Q: What does ωB97M-V//ωB97X-D3(BJ) give for gaseous Si(GeH3)F3 (name: trifluoro(germyl)silane)?
A: The contribution of germanium 4p atomic orbitals to the molecular orbital that loses an electron on vertical ionization is 40 %, the contribution of fluorine 2p atomic orbitals to the molecular orbital that loses an electron on vertical ionization is 21 %, the contribution of hydrogen 1s atomic orbitals to the molecular orbital that loses an electron on vertical ionization is 12 %, the contribution of silicon 3s atomic orbitals to the molecular orbital that loses an electron on vertical ionization is 10 %, the contribution of silicon 3p atomic orbitals to the molecular orbital that loses an electron on vertical ionization is 10 % and the proportion of the orbital losing an electron on vertical ionization that is not described by the free atoms' occupied shells is 7 %.

Task: estimate the PBEsol result for wurtzite Al0.67Sc0.33N with 16.7% La on the cation sublattice (σ = 0, Al24Sc16La8N48 SQS (one configuration), lowest path found for P reversal of 48 f.u., no constraint on the path) (remark: not checked against measurements).
Answer: energy barrier for polarization reversal 32.3 meV per formula unit

Q: What does optB88-vdW//r²SCAN+rVV10 give for the reaction O-H* + MoO2Cl2 → O-MoO2Cl* + HCl at a full inhibitor layer of butanethiol (bound by BuSH + OH* → C4H9S* + H2O; 3.3 per nm²) on OH-terminated amorphous HfO2 (6.7 OH nm⁻²) (cell footprint 1.19 nm²) (remark: not checked against measurements; one patch of a glass that a learned potential made; the top may be a constrained point on the way into the layer)?
A: The apparent barrier (transition state vs. separated reactants) is -0.32 eV and the shift of the transition-state energy by the inhibitor, inhibited less uninhibited surface, each at its best site is 0.64 eV.

Task: estimate the r²SCAN+rVV10 result for the band of the O-H stretch of hydrogen-bonded OH bonded to two Al (the lower in wavenumber of 2 such; one mode per cell) at the reacting site after the step O-H* + Hf(MeCp)2Me(OMe) → O-Hf(MeCp)2(OMe)* + CH4 on surface-hydroxylated α-Al2O3(0001) with bridge-bonded OH at an areal density of 15.3 nm⁻² (cell covering 1.4 square nanometres) (remark: such values missed their lab check in r2SCAN+rVV10; the product may have lower forms).
Answer: harmonic vibrational wavenumber ν̃ 3490 1/cm and ν̃_harm with H replaced by ²H 2547 1/cm

Task: estimate the LAK on r²SCAN geometries result for a Zn atom (bonded to 4 O; 2.56 Å from the defect) at interstitial H (charge +1; as a hydroxyl; nearest metals Ga at 2.3 Å, Zn at 2.6 Å, Zn at 2.7 Å, Ga at 2.9 Å and In at 3.1 Å) in low-density amorphous InGaZnO4 (5.53 g/cm³) (remark: such values missed their lab check; a learned potential made the glass).
Answer: ⁶⁷Zn quadrupolar coupling constant C_Q 27.6 MHz

Task: estimate the rev-vdW-DF2 result for SiHCl adsorbed on Si-terminated NbSi2(10-12).
Answer: net adsorbate charge (Bader partitioning of the electron density) -0.38 e, adsorption-induced work function change at a coverage of one adsorbate per 1.53 nm² 0.01 eV and upper end of the adsorbate's harmonic vibrational spectrum 1454 1/cm

Task: estimate the transition-state theory on rev-vdW-DF2//r²SCAN+rVV10 result for the reaction N-[C6H12BO2]* + MoO2Cl2 → N-MoOCl2(O[C6H12BO2])* at a full inhibitor layer of pinacolborane (bound by HBpin + H* → BC6H12O2* + H2; 1.7 per nm²), less one molecule per cell, on NH2/NH-terminated amorphous Si3N4 (4.3 NH2/nm², 4.3 NH/nm²) (in-plane cell area 1.16 nm², pressure of the gas 10 Pa) (remark: not checked against measurements; its edge-sharing tetrahedra may be unusually reactive; one patch of a glass that a learned potential made; the slab has a lower form; with estimated vibrations).
Answer: base-10 logarithm of the unimolecular rate constant from the adsorbed state in s⁻¹ at 400 °C -3.5

Task: estimate the DD-RSH-CAM result for a Na substitutional on Ga in α-gallium oxide.
Answer: most positive thermodynamically stable charge state 4 e and lowest stable charge state q -2 e